Simulation summary

We ran PBE+D3 on β-Si3N4 [P6_3/m, No. 176] (starting from the P63/m structure) (remark: doubtful: it includes the strain energy of another functional's geometry) and found that its structural energy difference relative to the P31c form is -2.64 meV atom⁻¹.
We ran r²SCAN on spinel Sn3N4 [Fd-3m, No. 227] (remark: doubtful: it includes the strain energy of another functional's geometry) and found that its structural energy difference relative to the P31c form is -135.2 meV atom⁻¹.